clean (111) facet of Cu, reaction Ru(EtCp)2 → Ru(EtCp)* + EtCp* (Ru(EtCp)2 = bis(ethylcyclopentadienyl)ruthenium) at a full inhibitor layer of trichloro(propyl)silane (bound by Si(nPr)Cl3 → SiC3H7Cl2* + Cl*; 2.0 per nm²), lateral cell area 1.48 nm², under 10 Pa of gas by transition-state theory on rev-vdW-DF2//r2SCAN+rVV10 (remark: not checked against measurements; a surface atom is drawn up, over an unknown barrier; from a constrained structure, not a true saddle; the final products' energy is unknown; the inhibitors move aside, over an unknown barrier; with estimated vibrations) → log10 of the net rate per site in s⁻¹ at 150 °C, for this reaction in the absence of competing ones -22.2, log10 of the net rate per site in s⁻¹ at 250 °C, for this reaction in the absence of competing ones -18.1, log10 of the net rate per site in s⁻¹ at 350 °C, for this reaction in the absence of competing ones -15.2
amorphous SiO2 with 4.1 OH per nm², reaction O-H* + MoO2Br2 → O-MoO2Br* + HBr, 1.45 nm² cell, gas at 10 Pa by transition-state theory on rev-vdW-DF2//r2SCAN+rVV10 (remark: this method missed its lab check on sticking probabilities; one patch of a glass that a learned potential made; the slab has a lower form) → log10 of the net rate per site in s⁻¹ at 150 °C, for this reaction in the absence of competing ones -2.6, log10 of the net rate per site in s⁻¹ at 250 °C, for this reaction in the absence of competing ones -2.4, log10 of the net rate per site in s⁻¹ at 350 °C, for this reaction in the absence of competing ones -2.2, log10 of the net rate per site in s⁻¹ at 450 °C, for this reaction in the absence of competing ones -2.1
a-Si₃N₄ slab terminated by NH₂ (4.3 nm⁻²) and NH (4.3 nm⁻²), reaction Mo(CO)6 → Mo(CO)5* + CO at a full inhibitor layer of pivalic acid (bound by tBuCOOH + NH2* → C5H9O2* + NH3; 3.4 per nm²), less one molecule per cell,, lateral cell area 1.16 nm², under 10 Pa of gas by transition-state theory on optB88-vdW//r2SCAN+rVV10 (remark: not checked against measurements; its edge-sharing tetrahedra may be unusually reactive; one patch of a glass that a learned potential made; the slab has a lower form; with estimated vibrations) → log10 of the net rate per site in s⁻¹ at 150 °C, for this reaction in the absence of competing ones -12.4, log10 of the net rate per site in s⁻¹ at 250 °C, for this reaction in the absence of competing ones -10.1, log10 of the net rate per site in s⁻¹ at 350 °C, for this reaction in the absence of competing ones -8.5
non-crystalline Al₂O₃ with 7.2 surface OH groups per square nanometer, reaction [C4H9O3P]H* + Hf(NMe2)4 → [C4H9O3P]Hf(NMe2)3* + HNMe2 (Hf(NMe2)4 = tetrakis(dimethylamido)hafnium) at a full inhibitor layer of butylphosphonic acid (bound by BuPO3H2 + OH* → PC4H10O3* + H2O; 5.4 per nm²), less one molecule per cell,, lateral cell area 1.11 nm², under 10 Pa of gas by transition-state theory on optB88-vdW//r2SCAN+rVV10 (remark: not checked against measurements; an upper limit; one patch of a glass that a learned potential made; the reference layer relaxed to a lower form; the slab has a lower form; with estimated vibrations) → log10 of the net rate per site in s⁻¹ at 150 °C, for this reaction in the absence of competing ones 4.1, log10 of the net rate per site in s⁻¹ at 250 °C, for this reaction in the absence of competing ones 4.1, log10 of the net rate per site in s⁻¹ at 350 °C, for this reaction in the absence of competing ones 4.0
hydroxylated monoclinic ZrO₂(1̄11) with 4.5 bridging OH nm⁻², reaction O-H* + MoCl5 → O-MoCl4* + HCl at a full inhibitor layer of aniline (bound by aniline + OH* → C6H6N* + H2O; 2.3 per nm²), less one molecule per cell,, lateral cell area 1.33 nm², under 10 Pa of gas by transition-state theory on rev-vdW-DF2//r2SCAN+rVV10 (remark: not checked against measurements; its electronic state is in doubt; with estimated vibrations) → log10 of the net rate per site in s⁻¹ at 250 °C, for this reaction in the absence of competing ones 4.1, log10 of the net rate per site in s⁻¹ at 400 °C, for this reaction in the absence of competing ones 4.1, log10 of the net rate per site in s⁻¹ at 550 °C, for this reaction in the absence of competing ones 4.0
non-crystalline Ta₂O₅ with 4.7 surface OH groups per square nanometer, reaction O-H* + SiMe3(NMe2) → O-SiMe3* + HNMe2 (SiMe3(NMe2) = (dimethylamino)trimethylsilane), lateral cell area 1.27 nm², under 10 Pa of gas by transition-state theory on HSE06-D3(BJ)//r2SCAN+rVV10 (remark: r2SCAN+rVV10 missed its lab check on sticking probabilities; a lower path may exist; one patch of a glass that a learned potential made; the slab has a lower form; with estimated vibrations) → log10 of the net rate per site in s⁻¹ at 150 °C, for this reaction in the absence of competing ones 4.4, log10 of the net rate per site in s⁻¹ at 250 °C, for this reaction in the absence of competing ones 4.3, log10 of the net rate per site in s⁻¹ at 350 °C, for this reaction in the absence of competing ones 3.9, log10 of the net rate per site in s⁻¹ at 450 °C, for this reaction in the absence of competing ones 3.3
TiN(100) (clean surface), reaction [C2H6N]* + MoCp2H2 → H* + [C2H6N]MoH(C5H5)2 (MoCp2H2 = bis(cyclopentadienyl)dihydridomolybdenum) at a full inhibitor layer of bis(dimethylamino)dimethylsilane (bound by SiMe2(NMe2)2 → SiC4H12N* + C2H6N*; 1.1 per nm²), lateral cell area 1.78 nm², under 10 Pa of gas by transition-state theory on r2SCAN+rVV10 (remark: not checked against measurements; from a constrained structure, not a true saddle; its electronic state is in doubt; the true top may be higher; with estimated vibrations) → log10 of the net rate per site in s⁻¹ at 150 °C, for this reaction in the absence of competing ones -26.2, log10 of the net rate per site in s⁻¹ at 250 °C, for this reaction in the absence of competing ones -21.3, log10 of the net rate per site in s⁻¹ at 350 °C, for this reaction in the absence of competing ones -18.0
non-crystalline HfO₂ with 6.7 surface OH groups per square nanometer, reaction O-H* + HfCp2Cl2 → O-Hf(C5H5)Cl2* + CpH (HfCp2Cl2 = dichlorobis(cyclopentadienyl)hafnium) at a full inhibitor layer of butanethiol (bound by BuSH + OH* → C4H9S* + H2O; 3.3 per nm²), less one molecule per cell,, lateral cell area 1.19 nm², under 10 Pa of gas by transition-state theory on r2SCAN+rVV10 (remark: not checked against measurements; from a constrained structure, not a true saddle; one patch of a glass that a learned potential made; with estimated vibrations) → log10 of the net rate per site in s⁻¹ at 150 °C, for this reaction in the absence of competing ones -7.2, log10 of the net rate per site in s⁻¹ at 250 °C, for this reaction in the absence of competing ones -6.3, log10 of the net rate per site in s⁻¹ at 350 °C, for this reaction in the absence of competing ones -5.6
amorphous WO₃ with 4.1 × 10¹⁴ OH/cm² (model of W native oxide), reaction [C2H3O2]* + Ru(EtCp)2 → EtCp* + [C2H3O2]Ru(EtCp) (Ru(EtCp)2 = bis(ethylcyclopentadienyl)ruthenium) at a full inhibitor layer of acetic acid (bound by AcOH + OH* → C2H3O2* + H2O; 3.4 per nm²), less one molecule per cell,, lateral cell area 1.46 nm², under 10 Pa of gas by transition-state theory on r2SCAN+rVV10 (remark: not checked against measurements; a higher saddle may lie on the way; an inhibitor lifts off the surface, over an unknown barrier; from a constrained structure, not a true saddle; its electronic state is in doubt; may be too low, as electrons probably enter the slab's coarsely sampled conduction band; one patch of a glass that a learned potential made; with estimated vibrations) → log10 of the net rate per site in s⁻¹ at 150 °C, for this reaction in the absence of competing ones -31.6, log10 of the net rate per site in s⁻¹ at 250 °C, for this reaction in the absence of competing ones -25.0, log10 of the net rate per site in s⁻¹ at 350 °C, for this reaction in the absence of competing ones -20.4
bare Mo(110), reaction AlEt3 → AlEt2* + Et* (AlEt3 = triethylaluminium) at a full inhibitor layer of aniline (bound by aniline → C6H6N* + ½ H2; 2.6 per nm²), less one molecule per cell,, 1.54 nm² cell, gas at 10 Pa by transition-state theory on r2SCAN+rVV10 (remark: not checked against measurements; an unconfirmed saddle; the product can fall back, so it assumes a further step that takes 1 s; with estimated vibrations) → log10 of the net rate per site in s⁻¹ at 150 °C, for this reaction in the absence of competing ones -0.5, log10 of the net rate per site in s⁻¹ at 250 °C, for this reaction in the absence of competing ones -0.3, log10 of the net rate per site in s⁻¹ at 350 °C, for this reaction in the absence of competing ones -0.1
Si(100)-(2×1), with one H on each dimer atom, reaction Si-H* + Ge2H6 → Si-GeH3* + GeH4, 1.18 nm² cell, gas at 10 Pa by transition-state theory on optB88-vdW//r2SCAN+rVV10 (remark: r2SCAN+rVV10 missed its lab check on sticking probabilities; an upper limit; with estimated vibrations) → log10 of the net rate per site in s⁻¹ at 150 °C, for this reaction in the absence of competing ones -20.4, log10 of the net rate per site in s⁻¹ at 250 °C, for this reaction in the absence of competing ones -16.4, log10 of the net rate per site in s⁻¹ at 350 °C, for this reaction in the absence of competing ones -13.6, log10 of the net rate per site in s⁻¹ at 450 °C, for this reaction in the absence of competing ones -11.5
clean (0001) facet of Ru, reaction HfCl4 → HfCl3* + Cl* at a full inhibitor layer of isopropanol (bound by iPrOH → C3H7O* + ½ H2; 3.8 per nm²), lateral cell area 1.57 nm², under 10 Pa of gas by transition-state theory on rev-vdW-DF2//r2SCAN+rVV10 (remark: not checked against measurements; from a constrained structure, not a true saddle; the inhibitors move aside, over an unknown barrier; the top may be a constrained point on the way into the layer; with estimated vibrations) → log10 of the net rate per site in s⁻¹ at 150 °C, for this reaction in the absence of competing ones -1.8, log10 of the net rate per site in s⁻¹ at 250 °C, for this reaction in the absence of competing ones -1.4, log10 of the net rate per site in s⁻¹ at 350 °C, for this reaction in the absence of competing ones -2.1
clean (110) facet of W, reaction Hf(NMe2)4 → Hf(NMe2)3* + NMe2* (Hf(NMe2)4 = tetrakis(dimethylamido)hafnium) at a full inhibitor layer of 1,3-diisopropylimidazol-2-ylidene (bound by IiPr → C9H15N2* + ½ H2; 1.3 per nm²), lateral cell area 1.48 nm², under 10 Pa of gas by transition-state theory on optB88-vdW//r2SCAN+rVV10 (remark: not checked against measurements; from a constrained structure, not a true saddle; the product can fall back, so it assumes a further step that takes 1 s; the top may be a constrained point on the way into the layer; with estimated vibrations) → log10 of the net rate per site in s⁻¹ at 150 °C, for this reaction in the absence of competing ones -7.0, log10 of the net rate per site in s⁻¹ at 250 °C, for this reaction in the absence of competing ones -9.4, log10 of the net rate per site in s⁻¹ at 350 °C, for this reaction in the absence of competing ones -11.0
amorphous MoO₃ with 4.1 OH/nm² (model of the native oxide on Mo), reaction O-H* + Hf(NMe2)4 → O-Hf(NMe2)3* + HNMe2 (Hf(NMe2)4 = tetrakis(dimethylamido)hafnium) at a full inhibitor layer of ethanol (bound by EtOH + OH* → C2H5O* + H2O; 3.4 per nm²), less one molecule per cell,, lateral cell area 1.46 nm², under 10 Pa of gas by transition-state theory on rev-vdW-DF2//r2SCAN+rVV10 (remark: not checked against measurements; a structure isn't fully relaxed; from a constrained structure, not a true saddle; its electronic state is in doubt; may be too low, as electrons probably enter the slab's coarsely sampled conduction band; one patch of a glass that a learned potential made; the true top may be higher; with estimated vibrations) → log10 of the net rate per site in s⁻¹ at 150 °C, for this reaction in the absence of competing ones 4.1, log10 of the net rate per site in s⁻¹ at 250 °C, for this reaction in the absence of competing ones 4.1, log10 of the net rate per site in s⁻¹ at 350 °C, for this reaction in the absence of competing ones 4.0
bare (001) face of TiSi₂ in the C54 structure (Strukturbericht notation), reaction Ru(tmm)(CO)3 → Ru(tmm)(CO)2* + CO* (with further changes of bonds; Ru(tmm)(CO)3 = tricarbonyl(trimethylenemethane)ruthenium), lateral cell area 1.57 nm², under 10 Pa of gas by transition-state theory on optB88-vdW//r2SCAN+rVV10 (remark: r2SCAN+rVV10 missed its lab check on sticking probabilities; a higher saddle may lie on the way; other bonds change too; the slab has a lower form; with estimated vibrations) → log10 of the net rate per site in s⁻¹ at 150 °C, for this reaction in the absence of competing ones 4.2, log10 of the net rate per site in s⁻¹ at 250 °C, for this reaction in the absence of competing ones 4.2, log10 of the net rate per site in s⁻¹ at 350 °C, for this reaction in the absence of competing ones 4.1, log10 of the net rate per site in s⁻¹ at 450 °C, for this reaction in the absence of competing ones 4.1
amorphous Si₂N₂O functionalized with NH₂ at 1.7/nm², OH at 3.4/nm² and NH at 3.4/nm², reaction O-H* + PH2(tBu) → O-PH(tBu)* + H2 (PH2(tBu) = (tert-butyl)phosphine), lateral cell area 1.18 nm², under 10 Pa of gas by transition-state theory on optB88-vdW//r2SCAN+rVV10 (remark: r2SCAN+rVV10 missed its lab check on sticking probabilities; its edge-sharing tetrahedra may be unusually reactive; one patch of a glass that a learned potential made; the slab has a lower form; with estimated vibrations) → log10 of the net rate per site in s⁻¹ at 150 °C, for this reaction in the absence of competing ones -22.1, log10 of the net rate per site in s⁻¹ at 250 °C, for this reaction in the absence of competing ones -18.0, log10 of the net rate per site in s⁻¹ at 350 °C, for this reaction in the absence of competing ones -15.2, log10 of the net rate per site in s⁻¹ at 450 °C, for this reaction in the absence of competing ones -13.1